aqueous oxidation of the Si-H bond of Si-H on the dimer of a nine-atom cage cut from Si(100) and capped with H (a cluster model of silicon) by H2O2 with NH3, 3 further explicit waters, etchant at 1 mol/L, its parts already together, multistep oxidation by LC-ωPBE-D3(BJ)/SMD//B3LYP-D4 (remark: this method missed its lab check) → ΔG‡ at 25 °C (maximum rise in G from the reactants or any prior minimum) 141.2 kJ/mol, log10 of the pseudo-first-order Eyring rate constant per bond in s⁻¹ at 25 °C and 1 mol/L preassociated etchant -11.9
In-Ga-Zn oxide (amorphous, 1:4:1 metal atomic ratio), O atom (bonded to 2 In and 2 Ga; 3.70 Å from the defect) at interstitial H (charge -1; as H on metal; nearest metals Ga at 1.6 Å, Zn at 1.8 Å, Ga at 2.8 Å, Ga at 2.9 Å and Ga at 3.0 Å) by DFT-r2SCAN (remark: not checked against measurements; a learned potential made the glass; usually not the lowest form at this charge; without the cell's charged background, about 0.2 eV higher per unit of positive charge; with the core hole its sign may differ) → initial-state ΔBE(O 1s) vs. the O mean in the defect-free film -0.27 eV, initial-state contribution to the O 1s binding energy shift, referenced to the same atom with no defect present -0.11 eV
In-Ga-Zn oxide (amorphous, 4:1:1 metal atomic ratio), O atom (bonded to 4 In; 3.39 Å from the defect) at an O vacancy (charge +2; the missing O was bonded to 4 In; nearest metals In at 2.0 Å, In at 2.6 Å, In at 2.6 Å, In at 2.7 Å and In at 3.6 Å) by DFT-r2SCAN (remark: not checked against measurements; a learned potential made the glass; includes a lasting rearrangement of the glass; without the cell's charged background, about 0.2 eV higher per unit of positive charge; with the core hole its sign may differ) → initial-state ΔBE(O 1s) vs. the O mean in the defect-free film 0.23 eV, initial-state contribution to the O 1s binding energy shift, referenced to the same atom with no defect present -0.08 eV
Mo3Al (space group Pm-3n, #223), vacancy-assisted Cr migration, on Mo's site, paired with a vacancy of Mo by optB86b-vdW on r2SCAN geometries (remark: not checked against measurements; an upper bound; activation energies built on it missed their lab check) → Em (3D) 3.02 eV, energy of the highest solute–vacancy exchange transition state above the lowest-energy solute–vacancy pair 2.91 eV
BN (space group F-43m, #216), Be–vacancy complex (Be(B)–V(N)), in its lowest form at each charge by DD-r2SCAN (remark: not checked against measurements) → trap level Et − Ev (+1/0) 1.57 eV, pressure coefficient of ε(+1/0) − EV -18 meV/GPa, pressure coefficient of EC − ε(+1/0) 22 meV/GPa
a free-standing (001) film of 6 cation layers cut from polar orthorhombic (Pca21) ZrO2, polar axis c, 1×2 cell, with 2 × (OH⁻ added on the positive face and H⁺ added on the negative face), doped with 2 Dy for Zr and 1 O vacancy per 53 Å² cell, dopants in the outermost cation layer at the polarization's positive face by one-shot HSE06 on r2SCAN+rVV10 orbitals and geometries (remark: not checked against measurements; includes a lasting rearrangement of the host) → dopant solution energy per Dy atom, bixbyite Dy2O3 consumed and monoclinic ZrO2 released -0.230 eV per Dy
C on Si's site near the interface of nitrided SiO2 on the polar faces of 4H-SiC, 1.1 Å into the 4H-SiC from interface 2, the C face, (000-1), of 4H-SiC against nitrided SiO2, at a site bonded to 2 C + 2 N, Fermi level at the VBM of 4H-SiC, against graphite and Si by DFT-r2SCAN (remark: one site in one model; includes a wider rearrangement of the stack; not checked against measurements) → ΔHf (q = 0) 5.10 eV
Al(CH3)2Cl adsorbed on Al-terminated θ-CuAl2(001) precovered with 2.2 hfac per nm², 1.83 nm² cell, hfac: hexafluoroacetylacetonate by RPBE//rev-vdW-DF2 (remark: the same calculation in rev-vdW-DF2 missed its lab check on clean surfaces; the layer rearranges into a lower form than its reference; the layer has a lower arrangement that the search missed; the search may have missed a lower arrangement of the layer) → energy of adsorption (negative = exothermic) 0.66 eV
C-doped InAlP2 (P-4m2, 6.25% of In sites substituted, 6.8×10²⁰ cm⁻³), ordered alloy, periodic array of neutral dopants, at the undoped r2SCAN lattice, site symmetry m, no spin-orbit coupling by TASK on r2SCAN geometries (remark: not checked against measurements; another form is close in energy, and other methods may prefer it; other states lie between the host-like edges) → calculated occupied–unoccupied gap of the doped cell on the sampled k-grid 1.056 eV
the reaction CH3CH2OH* → CH2CH2OH* + H* on Ru(0001) precovered with 2.9 CH2CHCH2 per nm², 1.02 nm² cell by harmonic transition-state theory on optB88-vdW//rev-vdW-DF2 (remark: the same calculation in rev-vdW-DF2 missed its lab check on clean surfaces' barriers) → log10(k1/s⁻¹), forward step, T = 200 °C 2.8, log10(k1/s⁻¹), forward step, T = 300 °C 4.3, log10(k1/s⁻¹), forward step, T = 400 °C 5.4, common logarithm of the rate constant of the back reaction in s⁻¹ per site, at 300 °C and unit coverages 4.4
SiH4* + Cl* → SiH3* + HCl* step on C54-structured TiSi2(131) with Si/Ti termination, Miller indices referred to axes a < b < c by r2SCAN+rVV10//rev-vdW-DF2 (remark: the same calculation in rev-vdW-DF2 missed its lab check; the path's real top is probably higher; probably too high; only an estimate, as no saddle converged; a reactant or product has no intact minimum) → activation energy Ea (reference: reactants adsorbed separately) 1.92 eV
H_i in a-In-Si-O (In:Si = 14:1), mean over samples by DD-PBE0 + transition-state theory with r2SCAN prefactors (remark: a learned potential made the glass; the activation energy is too high, to judge by measurements on In-Ga-Zn oxides) → lg(D / cm² s⁻¹) at 100 °C, Fermi level at EC, with trapping at charge -1 -17.9, lg(D / cm² s⁻¹) at 200 °C, Fermi level at EC, with trapping at charge -1 -14.4, lg(D / cm² s⁻¹) at 300 °C, Fermi level at EC, with trapping at charge -1 -12.2, lg(D / cm² s⁻¹) at 400 °C, Fermi level at EC, with trapping at charge -1 -10.6